Computed values

YRu2Si2 (I4/mmm) | r²SCAN | electronic density of states near the Fermi level (within about 0.2 eV) 0.454 states/eV per atom
ZnSiN2 (P3m1, trigonal) | PBEsol | lattice parameter along the a axis 3.044 angstrom | c-axis lattice parameter 5.210 angstrom | volumetric mass density 4.826 g/cm³ | mean nearest-neighbour distance 1.781 angstrom | shortest center-to-vertex distance in the Zn coordination polyhedron 1.938 angstrom | maximum distance from Zn to its first-shell neighbors 2.083 angstrom
Rb2VPAs (Immm, orthorhombic), under 1.5 GPa pressure | LDA | total DOS at the Fermi energy 0.408 states/eV per atom | degree of spin polarisation around E_F 31.45 % | largest local magnetic moment (spin contribution) 2.011 Bohr magnetons
ordered Na0.5Li0.5S (P63/mmc, hexagonal), (0001)-plane biaxial strain: -3% | PBEsol | out-of-plane strain ε_⊥ for the (0001) orientation 1.599 %
GeSiO4 (P-6m2), at 8 GPa | r²SCAN | lattice parameter along the a axis 5.323 angstrom | c-axis lattice parameter 8.686 angstrom | volumetric mass density 2.566 g/cm³ | mean nearest-neighbour distance 1.603 angstrom | shortest center-to-vertex distance in the Ge coordination polyhedron 1.682 angstrom | maximum distance from Ge to its first-shell neighbors 1.683 angstrom
PbSi3C3Sn (P3m1, trigonal), (0001)-plane biaxial strain: -1.6% | r²SCAN+rVV10 | calculated band-gap energy 0.00 eV
AlTaCSi (R3m) | PBEsol | electronic density of states near the Fermi level (within about 0.2 eV) 0.260 states/eV per atom | average Fermi velocity 6.432 10⁵ m/s
Fe2Pt3Pd3 (P4mm, tetragonal), (001)-plane biaxial strain: +2.4%, cell clamped out of plane | PBEsol | magnetic moment 1.07 μ_B/atom